Computed values

Within PET-MAD-S 1.6 (machine-learned potential), neutral Ti on the Mo site (next to 4 Mo and 4 Ti) in TiNbMo2 (space group F-43m) (32-atom cell, chemical potentials of the pure elements) is found to have an E_f of 0.0 eV.